Calculated properties

At the r2SCAN level, tetragonal PdFe3Ba2As4 in P42/mcm shows a ρ of 6.51 g/cc, a formation energy ΔEcp relative to the most competing phases of 9 meV/atom, an atomization energy per atom of 4.08 eV atom⁻¹ and a total DOS at the Fermi energy of 0.24 per eV per atom.
At the r2SCAN level, trigonal Ti3C in P3m1 shows a ρ of 4.50 g/cc, a formation energy ΔEcp relative to the most competing phases of 23 meV/atom, an atomization energy per atom of 5.96 eV atom⁻¹ and a total DOS at the Fermi energy of 0.52 per eV per atom.